{"formula": "YZrBi", "sg": "I4/mmm, tetragonal", "case": "(100) slab, d_slab = 4.3 Å", "xc": "r2SCAN meta-GGA", "⟨dNN⟩ [angstrom]": 3.097, "film thickness t from the outermost nuclear positions [angstrom]": 2.465, "shortest nearest-neighbor distance [angstrom]": 3.030}
{"formula": "YInI6", "sg": "C2, monoclinic", "case": "2D sheet, 1-layer slab", "xc": "HSE06+D3", "⟨dNN⟩ [angstrom]": 2.946, "thickness d from the bottommost to the topmost atom [angstrom]": 3.450, "lattice constant a [angstrom]": 7.490}
{"formula": "Ti4CSb2", "case": "(001) film, about 14 Å thick (on the ordered crystal's own axes), with V for the outermost Ti", "xc": "DFT (PBEsol)", "⟨dNN⟩ [angstrom]": 2.257, "thickness d from the bottommost to the topmost atom [angstrom]": 11.35, "separation between a replacement atom and the closest atom in the rest of the thin film [angstrom]": 1.948}
{"formula": "RuTlTeO6", "sg": "P312, trigonal", "case": "(11-20) slab, d_slab = 10.5 Å", "xc": "DFT (PBEsol)", "⟨dNN⟩ [angstrom]": 1.920, "film thickness t from the outermost nuclear positions [angstrom]": 10.34, "shortest nearest-neighbor distance [angstrom]": 1.683}
{"formula": "ZrAg2", "sg": "I4/mmm, tetragonal", "case": "(100) slab, d_slab = 5.3 Å", "xc": "r2SCAN meta-GGA", "⟨dNN⟩ [angstrom]": 2.828, "film thickness t from the outermost nuclear positions [angstrom]": 3.603, "shortest nearest-neighbor distance [angstrom]": 2.773}
{"formula": "MnSnSe4", "sg": "C2/m, monoclinic", "case": "2D sheet, 1-layer slab", "xc": "r²SCAN+rVV10", "⟨dNN⟩ [angstrom]": 2.545, "thickness d from the bottommost to the topmost atom [angstrom]": 3.042, "lattice constant a [angstrom]": 3.696, "lattice constant b [angstrom]": 6.408}
{"formula": "Nb3CN2", "sg": "P-62m", "case": "(10-10) surface, 13.3 Å film", "xc": "r2SCAN meta-GGA", "⟨dNN⟩ [angstrom]": 2.182, "film thickness t from the outermost nuclear positions [angstrom]": 11.72, "shortest nearest-neighbor distance [angstrom]": 2.058}
{"formula": "Fe2P2O7", "sg": "P21/c, monoclinic", "case": "(010) slab, d_slab = 9.8 Å", "xc": "HSE06 hybrid DFT", "⟨dNN⟩ [angstrom]": 1.613, "film thickness t from the outermost nuclear positions [angstrom]": 8.792, "shortest nearest-neighbor distance [angstrom]": 1.494}
{"formula": "NiTe", "sg": "R3m, rhombohedral", "case": "2D sheet, 3-layer stack", "xc": "r²SCAN+D3(BJ)", "⟨dNN⟩ [angstrom]": 2.467, "thickness d from the bottommost to the topmost atom [angstrom]": 16.88, "mean layer spacing [angstrom]": 6.661}
{"formula": "ZrPt2Se4Te2", "sg": "Cm, monoclinic", "case": "2D sheet, 1-layer slab", "xc": "r²SCAN+D3(BJ)", "⟨dNN⟩ [angstrom]": 2.585, "thickness d from the bottommost to the topmost atom [angstrom]": 3.471, "lattice constant a [angstrom]": 3.800, "lattice constant b [angstrom]": 19.02}
{"formula": "NbSn2S6", "sg": "P-31m, trigonal", "case": "2D sheet, 1-layer slab", "xc": "r²SCAN+D3(BJ)", "⟨dNN⟩ [angstrom]": 2.507, "thickness d from the bottommost to the topmost atom [angstrom]": 2.861, "lattice constant a [angstrom]": 6.339}
{"formula": "AuO", "sg": "P21/c, monoclinic", "case": "(110) slab, d_slab = 7.8 Å", "xc": "r2SCAN meta-GGA", "⟨dNN⟩ [angstrom]": 2.010, "film thickness t from the outermost nuclear positions [angstrom]": 6.128, "shortest nearest-neighbor distance [angstrom]": 1.955}
{"formula": "B2 ScIr", "sg": "Pm-3m, cubic", "case": "(110) slab, d_slab = 9.0 Å", "xc": "r2SCAN meta-GGA", "⟨dNN⟩ [angstrom]": 2.727, "film thickness t from the outermost nuclear positions [angstrom]": 6.937, "shortest nearest-neighbor distance [angstrom]": 2.669}
{"formula": "Ru3Ir2NiAl2", "sg": "P4/mmm, tetragonal", "case": "(110) slab, d_slab = 9.6 Å", "xc": "r2SCAN meta-GGA", "⟨dNN⟩ [angstrom]": 2.528, "film thickness t from the outermost nuclear positions [angstrom]": 8.103, "shortest nearest-neighbor distance [angstrom]": 2.391}
{"formula": "SrAu2In", "sg": "P63/mmc", "case": "(10-10) surface, 12.4 Å film", "xc": "r2SCAN meta-GGA", "⟨dNN⟩ [angstrom]": 2.898, "film thickness t from the outermost nuclear positions [angstrom]": 10.56, "shortest nearest-neighbor distance [angstrom]": 2.780}
{"formula": "monoclinic LaTaO4", "case": "(001) slab, d_slab = 11.5 Å", "xc": "DFT (PBEsol)", "⟨dNN⟩ [angstrom]": 1.990, "film thickness t from the outermost nuclear positions [angstrom]": 10.73, "shortest nearest-neighbor distance [angstrom]": 1.846}
{"formula": "Mg2Cd3Te5", "sg": "C2", "case": "(100) surface, 5.1 Å film", "xc": "r2SCAN meta-GGA", "⟨dNN⟩ [angstrom]": 2.724, "film thickness t from the outermost nuclear positions [angstrom]": 4.152, "shortest nearest-neighbor distance [angstrom]": 2.678}
{"formula": "Sr2Ta2O7", "sg": "C2/m, monoclinic", "case": "(110) slab, d_slab = 16.7 Å", "xc": "HSE06 hybrid DFT", "⟨dNN⟩ [angstrom]": 1.959, "film thickness t from the outermost nuclear positions [angstrom]": 15.64, "shortest nearest-neighbor distance [angstrom]": 1.818}
{"formula": "Ce2Ni2Sn", "sg": "Immm, orthorhombic", "case": "(010) slab, d_slab = 11.5 Å", "xc": "DFT (PBEsol)", "⟨dNN⟩ [angstrom]": 2.567, "film thickness t from the outermost nuclear positions [angstrom]": 9.904, "shortest nearest-neighbor distance [angstrom]": 2.279}
{"formula": "Fe2Co2PtNi", "sg": "P-3m1", "case": "(11-20) surface, 8.1 Å film", "xc": "r2SCAN meta-GGA", "⟨dNN⟩ [angstrom]": 2.424, "film thickness t from the outermost nuclear positions [angstrom]": 6.204, "shortest nearest-neighbor distance [angstrom]": 2.381}
{"formula": "SrRh2Zn2", "sg": "I4/mmm, tetragonal", "case": "(100) slab, d_slab = 8.5 Å", "xc": "r2SCAN meta-GGA", "⟨dNN⟩ [angstrom]": 2.588, "film thickness t from the outermost nuclear positions [angstrom]": 6.422, "shortest nearest-neighbor distance [angstrom]": 2.421}
{"formula": "Tl2ZnSiTe4", "sg": "I-42m, tetragonal", "case": "(100) slab, d_slab = 16.7 Å", "xc": "HSE06 hybrid DFT", "⟨dNN⟩ [angstrom]": 2.770, "film thickness t from the outermost nuclear positions [angstrom]": 15.60, "shortest nearest-neighbor distance [angstrom]": 2.507}
{"formula": "phi-AgIn2", "case": "(100) slab, d_slab = 13.6 Å", "xc": "r2SCAN meta-GGA", "⟨dNN⟩ [angstrom]": 2.895, "film thickness t from the outermost nuclear positions [angstrom]": 12.31, "shortest nearest-neighbor distance [angstrom]": 2.829}
{"formula": "CdZn4Te5", "sg": "I-4, tetragonal", "case": "(100) slab, d_slab = 4.9 Å", "xc": "HSE06 hybrid DFT", "⟨dNN⟩ [angstrom]": 2.561, "film thickness t from the outermost nuclear positions [angstrom]": 4.311, "shortest nearest-neighbor distance [angstrom]": 2.498}
{"formula": "CoNiZnGe", "sg": "F-43m", "case": "(110) surface, 6.0 Å film", "xc": "r2SCAN meta-GGA", "⟨dNN⟩ [angstrom]": 2.447, "film thickness t from the outermost nuclear positions [angstrom]": 4.484, "shortest nearest-neighbor distance [angstrom]": 2.392}
{"formula": "Nb4Ru", "sg": "C2/m, monoclinic", "case": "(001) slab, d_slab = 8.5 Å", "xc": "r2SCAN meta-GGA", "⟨dNN⟩ [angstrom]": 2.671, "film thickness t from the outermost nuclear positions [angstrom]": 7.441, "shortest nearest-neighbor distance [angstrom]": 2.635}
{"formula": "YAsO", "sg": "Imm2, orthorhombic", "case": "(100) slab, d_slab = 5.9 Å", "xc": "r2SCAN meta-GGA", "⟨dNN⟩ [angstrom]": 2.298, "film thickness t from the outermost nuclear positions [angstrom]": 4.346, "shortest nearest-neighbor distance [angstrom]": 2.176}
{"formula": "In2PSb", "sg": "P-3m1", "case": "(10-10) surface, 6.9 Å film", "xc": "r2SCAN meta-GGA", "⟨dNN⟩ [angstrom]": 2.655, "film thickness t from the outermost nuclear positions [angstrom]": 7.212, "shortest nearest-neighbor distance [angstrom]": 2.482}
{"formula": "CoPt2Ge4", "sg": "C2/m, monoclinic", "case": "(110) slab, d_slab = 9.5 Å", "xc": "r2SCAN meta-GGA", "⟨dNN⟩ [angstrom]": 2.364, "film thickness t from the outermost nuclear positions [angstrom]": 8.419, "shortest nearest-neighbor distance [angstrom]": 2.275}
{"formula": "Ag3Zn4Al4", "sg": "P-1, triclinic", "case": "(100) slab, d_slab = 9.4 Å", "xc": "r2SCAN meta-GGA", "⟨dNN⟩ [angstrom]": 2.621, "film thickness t from the outermost nuclear positions [angstrom]": 8.255, "shortest nearest-neighbor distance [angstrom]": 2.582}
{"formula": "Sr3Zn3Ga", "sg": "P-1, triclinic", "case": "(001) slab, d_slab = 14.6 Å", "xc": "DFT (PBEsol)", "⟨dNN⟩ [angstrom]": 2.810, "film thickness t from the outermost nuclear positions [angstrom]": 12.86, "shortest nearest-neighbor distance [angstrom]": 2.532}
{"formula": "fcc Co", "case": "(110) slab, d_slab = 8.6 Å", "xc": "DFT (PBEsol)", "⟨dNN⟩ [angstrom]": 2.356, "film thickness t from the outermost nuclear positions [angstrom]": 7.115, "shortest nearest-neighbor distance [angstrom]": 2.326}